Computed values

formula & case & method & remark & net Rh GPC at 100 °C [atoms/nm²] & net Rh GPC at 200 °C [atoms/nm²] \\
\hline
thermal ALD of Rh on Rh(111) from Rh(Me-amd)(CO)2, then O3 & doses: 10 Pa for 2 s then 100 Pa for 10 s, with 5 s purges, Me-amd: N,N'-dimethylacetamidinate & a mean-field microkinetic model on rev-vdW-DF2 (worse than guessing on published processes) & this model missed its lab check; the model has no sink for the precursor's carbon, so any that stays limits growth; no growth of Rh, with solid RhO2 favoured; that may be false, as this functional puts deposition too far uphill & 0.00 & 0.00 \\